Calculated properties

Task: estimate the DD-PBE0 on HSE06 geometries result for the La_Zr-Sc_Zr associate in monoclinic zirconia (P2₁/c, #14) (charge -1, spin 1/2, about C1 symmetry, nucleus: La with 7 O at 2.25 to 2.48 Å, part of the defect, 2.37 Å from the atom with the most spin) (remark: this charge is never the stable one; the isotropic part lacks core polarization).
Answer: A_iso(¹³⁹La) 129 MHz and anisotropic ¹³⁹La hyperfine coupling constant b (A∥ = a + 2b) 35.1 MHz

Task: estimate the DD-r2SCAN result for Ni on Y's site in cubic Y2O3 (Ia-3) (on the Y site with 6 O neighbours at a mean 2.28 Å, net spin 0 μB at charge +1 and 1 μB at charge 0) (remark: the host also self-traps holes; such barriers missed their lab check, and real ones can be far lower).
Answer: Marcus barrier for valence-band hole capture by the 0 charge state 0.02 eV

Task: estimate the DFT (r2SCAN) result for the V_Mo-Hᵢ associate in molybdenite (molybdenum disulfide) (P6₃/mmc, #194) (2H polytype, at the measured lattice, charge -3, Cs symmetry, local vibrational mode: the highest of 3, mainly a stretch of S-H) (remark: the structure may be metastable in r2SCAN).
Answer: H→D isotope shift of the defect's harmonic vibrational frequency -722.6 cm^-1, ratio of harmonic wavenumbers before and after replacing the H atom in the defect with deuterium 1.394 and harmonic frequency shift Δω for ³⁴S substituting for one ³²S at a distance of 1.35 Å from the defect's hydrogen -2.2 cm^-1

Q: What does PBE0-D3(BJ)/SMD//B3LYP-D4 give for the aqueous oxidation of the Si(OH)₂-Si back bond at an edge site of an H-capped Si10 cluster modelling silicon (100), by H₂O₂ with NH₃ (3 further explicit waters, etchant at 1 mol/L, its parts already together, multistep oxidation) (remark: this method missed its lab check)?
A: The reactant-complex free energy at 25 °C, referenced to the free reactants is 6.8 kJ/mol, the G_rel of the 1st TS (forming Si–O bond, 25 °C, zero at separated reactants) is 45.7 kJ/mol, the ΔG(INT) vs. separated reactants (adduct, 25 °C) is 30.2 kJ/mol, the ΔG(TS2) vs. separated reactants (Si–O formation, Si–Si and O–O scission, H transfer, 25 °C) is 38.5 kJ/mol and the ΔGPC relative to isolated reactants (T = 25 °C) is -487.6 kJ/mol.

Task: estimate the r2SCAN on HSE06 geometries result for W_C in cubic diamond (carbon) (charge -1, spin 1/2, about D2d symmetry, nucleus: C with 4 C at 1.52 to 1.54 Å, 5.06 Å from the atom with the most spin, mean of 4 alike).
Answer: spin-up minus spin-down electron count in the atom's Voronoi cell 0.002 electrons

Task: estimate the rev-vdW-DF2 on r2SCAN+rVV10 geometries result for the reaction Ge-Se + NH3 → Ge-NH2 + H-Se of one molecule with one Ge-Se bond in non-crystalline GeSe₂ (at one 2.38 Å bond picked as typical, with the attacked Ge bonded to 4 Se, and the leaving Se to 2 Ge at an angle of 80° to the bond) (remark: not checked against measurements; a learned potential made the glass).
Answer: initial-state energy (molecule next to the bond) referenced to the free gas and the bare glass -0.51 eV

Q: What does PBEsol on rescaled r2SCAN geometries give for the H-N pair (interstitial H and interstitial N) in Ru (P63/mmc) (96-site supercell, 3.51 Å apart, sharing 1 host neighbour, H beside 6 Ru, N beside 6 Ru) (remark: not checked against measurements)?
A: The binding energy of the complex (positive if association is favoured) is -0.052 eV.

Q: What does r2SCAN + one-dimensional multiphonon theory with HSE06 coupling give for Mn_Al in aluminum nitride (net spin 4 μB at charge 0 and 5 μB at charge -1) (remark: other routes probably dominate; such values missed their lab check badly, and real capture can be far faster)?
A: The σn(T = 300 K) for direct multiphonon capture of an electron at a defect of charge 0 is 2.8e-24 cm².

Q: What does r2SCAN on r2SCAN+rVV10 geometries give for one NO molecule in amorphous SiO2 of low density (at one cell's lowest site, centred 3.17 Å from the nearest atom of the undisturbed glass, closest contact N to O 2.97 Å) (remark: not checked against measurements; the glass is a bond-switching model; the search can miss sites where the gas takes an electron or reacts)?
A: The solution energy (relative to the free gas, negative if bound) is -0.13 eV.

Q: What does r2SCAN ΔSCF on r2SCAN+rVV10 geometries give for a surface O atom (bonded to Pt, and to Ru of the adsorbate; 0.9 Å above the adsorbate-free surface's top heavy atom) beside the adsorbed product of the step RuCp2 → Ru(C5H5)* + C5H5* on Pt(111), with a quarter layer of O in fcc hollows (2×2) (coverage 0.94 per nm²) (remark: its lab check passed, but had no case like this; the program warned about the relaxation's electronic state; the product may have lower forms)?
A: The O 1s binding energy (referenced to the Fermi level, calibrated to one measured line) is 529.53 eV.

Task: estimate the DFT (r2SCAN) result for an O atom (bonded to 4 In; 3.46 Å from the defect) at interstitial H (charge +1; as a hydroxyl; nearest metals In at 2.6 Å, In at 2.8 Å, In at 2.9 Å, In at 2.9 Å and In at 3.1 Å) in In-Zn-O in the amorphous phase (In:Zn at. ratio 5:1) (remark: not checked against measurements; a learned potential made the glass; without the cell's charged background, about 0.2 eV higher per unit of positive charge; with the core hole its sign may differ).
Answer: initial-state O 1s core-level shift (CLS) from the mean O binding energy in the defect-free film 0.45 eV and O 1s binding energy shift without final-state effects, relative to the same atom in the absence of the defect 0.08 eV

Q: What does transition-state theory on RPBE with r2SCAN+rVV10's prefactor give for a single Cr adatom at a close-packed step of Au(100) (remark: the same calculation in r2SCAN+rVV10 missed its lab check on barriers)?
A: The hop frequency per pathway on the terrace at 25 °C is 42 s⁻¹, the hop frequency per pathway on the terrace at 100 °C is 6700 s⁻¹, the hop frequency per pathway on the terrace at 250 °C is 2.2e+06 s⁻¹ and the hop frequency per pathway on the terrace at 400 °C is 5.5e+07 s⁻¹.

Task: estimate the HISS result for interstitial O in amorphous Ga-Zn oxide (Ga:Zn = 1:2) (at a site where it rests at charge 0 as a peroxide ion, with O bonded to Zn at 1.97 Å, Zn at 2.04 Å, Zn at 2.20 Å, and O bonded to Zn at 2.01 Å, Ga at 2.20 Å, Zn at 2.50 Å) (remark: a learned potential made the glass; not checked against measurements, and a related check on crystals missed; a single hole may be bound too weakly; one site in one model).
Answer: effective two-electron correlation energy (U_eff) -0.85 eV

Q: What does hybrid DFT (HSE06) give for interstitial oxygen in amorphous indium gallium zinc oxide (In:Ga:Zn = 2:3:1) (remark: a learned potential made the glass; not checked against measurements, and a related check on crystals missed)?
A: The standard deviation over sites of the Fermi level at which charge states 0 and -2 have equal formation energy is 0.21 eV and the intersite standard deviation of the height of the (0/-2) level above the top of the valence band is 0.22 eV.

Q: What does HSE06 on r2SCAN geometries give for an O atom (bonded to 1 In, 1 Ga and 1 Zn; 2.82 Å from the defect) at an O vacancy holding one H (charge +1; as H on metal; the missing O was bonded to 4 Zn; nearest metals Zn at 1.9 Å, Zn at 1.9 Å, Zn at 1.9 Å, Zn at 2.2 Å and Ga at 3.4 Å) in amorphous indium gallium zinc oxide with an atomic ratio of In:Ga:Zn = 5:1:6 (remark: such values missed their lab check; a learned potential made the glass)?
A: The C_Q (e²qQ/h) of ¹⁷O is 4.97 MHz.

Q: What does LDA on r2SCAN+rVV10 geometries give for a polar orthorhombic Hf₀.₅Zr₀.₅O₂(111) thin film (space group Pca2_1) with iridium (111) top and bottom electrodes shorted together (6 cation planes thick, ordered alloy, fcc Ir strained to fit the film, abrupt single-domain model, polarization counted from cubic fluorite, with 1/2 O removed for each outermost cation at its top interface, polarized toward the top interface) (remark: not checked against measurements; includes any change in the interface's reconstruction)?
A: The uncorrected oxygen removal energy at the stoichiometric interface with respect to O₂ at 0 K is 3.37 eV per O removed.